Task: estimate the HSE06 result for the Mn_Ga–B_Ga center in wurtzite gallium nitride (charge -1, spin 5/2, about C1 symmetry, nucleus: Ga with 4 N at 1.91 to 1.96 Å, 3.2 Å from the atom with the most spin) (remark: the isotropic part lacks core polarization).
Answer: A_iso(⁶⁹Ga) 7.96 MHz and dipolar hyperfine coupling T(⁶⁹Ga) (A∥ = A_iso + 2T) 0.60 MHz

Task: estimate the PBEsol on HSE06 geometries result for Pt on Ga's site in zinc-blende GaAs (F-43m) (charge 0, spin 3/2, about Td symmetry, nucleus: Ga with 4 As at 2.45 to 2.46 Å, 3.99 Å from the atom with the most spin, mean of 12 alike) (remark: the ground state is unsure; the isotropic part lacks core polarization).
Answer: A_iso(⁶⁹Ga) 22.8 MHz and dipolar hyperfine coupling T(⁶⁹Ga) (A∥ = A_iso + 2T) 2.04 MHz

Task: estimate the HSE06 result for the Li_Ga–Be_Ga center in β-gallium oxide (charge 0, spin 1/2, on the Ga site with 4 O at a mean 1.84 Å and the Ga site with 4 O at a mean 1.84 Å, about C1 symmetry, nucleus: Ga with 4 O at 1.82 to 1.87 Å, 1.87 Å from the atom with the most spin) (remark: the isotropic part lacks core polarization).
Answer: A_iso(⁶⁹Ga) -74.0 MHz and dipolar hyperfine coupling T(⁶⁹Ga) (A∥ = A_iso + 2T) 1.18 MHz